First-principles data

Crystal	System	Method	Remark	Result
low-cristobalite SiO2(101) carrying 4.9 single (Q³) SiOH groups per 100 Å²	reaction O-H* + SiH2(NHtBu)2 → O-SiH(NHtBu)2* + H2 (first ligand exchange), 1.63 nm² cell	RPBE//r2SCAN+rVV10	not checked against measurements	adsorption energy prior to reaction (negative values indicate binding) 0.12 eV; ΔE_rxn (separated reactants → separated products) -0.86 eV; E(adsorbed products before desorption) − E(separated reactants) -0.83 eV; desorption energy of the gaseous byproduct -0.03 eV
otherwise H-covered Si(001)-2×1 with rebonded SB steps	reaction SiCl2(g) → SiCl2* (addition to dangling bonds; the Si atom bridges the two sites) at two neighbouring rebonded atoms at a step's foot (bare Si and bare Si), 4.73 nm² cell	rev-vdW-DF2//r2SCAN+rVV10	not checked against measurements; one of the step's bonds has already formed	adsorption energy prior to reaction, negative for binding -1.64 eV
otherwise H-covered Si(110)	reaction AsH3(g) → AsH2* + H* (dissociative adsorption; AsH2 goes to the Si atom and H to the Ge atom) at two bonded surface atoms (bare Si and bare Ge), 1.25 nm² cell	r2SCAN+rVV10	not checked against measurements	adsorption energy prior to reaction, negative for binding -0.80 eV; reaction energy ΔE, separated reactants → product -2.13 eV
β-Si3N4(0001) slab covered with 6.0 F/nm² and 6.0 NH/nm²	etch step (*N)2(*NH)SiF + CHF3(g) → (*N)2SiF2···*NH(CHF2) (CHF3 adding across the Si-N back bond (to *NH)), 1.50 nm² cell	r2SCAN+rVV10	not checked against measurements	pre-reaction adsorption energy (negative = favorable) -0.35 eV; ΔE (separated reactants → product) 2.80 eV; energy of reaction from isolated reactants to product at the most favorable site sampled 1.68 eV
m-ZrO2(-111) surface hydroxylated with 4.5 bridge-bonded OH per nm²	reaction O-H* + SiMe3(NMe2) → O-SiMe3* + HNMe2 (first ligand exchange), 1.33 nm² cell	HSE06-D3(BJ)//r2SCAN+rVV10	not checked against measurements	adsorption energy prior to reaction, negative for binding -1.03 eV; ΔE_rxn from the separated reactants to the separated products -1.20 eV; energy of reaction from isolated reactants to adsorbed products, before any product desorbs -1.71 eV; desorption energy E_des (gaseous product) 0.52 eV